1. the gas-phase reaction Pd(PF3)3 → Pd(PF3)2 + PF3: ωB97M-V//PBE0-D3(BJ) (remark: not checked against measurements) Δ_rG (298 K, 1 bar) 41 kJ/mol, Δ_rG (500 K, 1 bar) 5 kJ/mol, Δ_rG (700 K, 1 bar) -32 kJ/mol
2. gas-phase reaction WOCl4(NCMe) → WOCl4 + MeCN, NCMe: acetonitrile: ωB97M-V//PBE0-D3(BJ) (remark: this method missed its lab check) Δ_rG (298 K, 1 bar) 21 kJ/mol, Δ_rG (500 K, 1 bar) -10 kJ/mol, Δ_rG (700 K, 1 bar) -39 kJ/mol